Calculated properties

Q: What does HSE06-D3(BJ) on r²SCAN+rVV10 geometries give for monolayer PtS2 on a polar monolayer of α-In2Se3 (2×2 on √3×√3 cells, rotated by 30°, the polar layer strained to fit, the polar layer's dipole towards PtS2, which lies on its fourfold side) (remark: not checked against measurements)?
A: The V(top vacuum) − V(bottom vacuum) is 1.330 V.

Q: What does HSE06-D3(BJ) on r²SCAN+rVV10 geometries give for a WS2/CuBiP2S6 heterostructure (monolayer on polar monolayer) (2×2 on 1×1 cells, the polar layer strained to fit, the polar layer's dipole away from WS2, which lies on its side without the Cu) (remark: not checked against measurements)?
A: The V(top vacuum) − V(bottom vacuum) is -0.291 V.

Task: estimate the HSE06-D3(BJ) on r²SCAN+rVV10 geometries result for monolayer MoS2 on a polar monolayer of α-In2Se3-type Al2Se3 (2×2 on √3×√3 cells, rotated by 30°, the polar layer strained to fit, the polar layer's dipole away from MoS2, which lies on its sixfold side) (remark: not checked against measurements).
Answer: V(top vacuum) − V(bottom vacuum) -2.063 V

Task: estimate the HSE06-D3(BJ) on r²SCAN+rVV10 geometries result for monolayer MoS2 on a polar monolayer of α-In2Se3 (√7×√7 on 2×2 cells, rotated by 19°, the polar layer strained to fit, the polar layer's dipole away from MoS2, which lies on its sixfold side) (remark: not checked against measurements).
Answer: V(top vacuum) − V(bottom vacuum) -1.233 V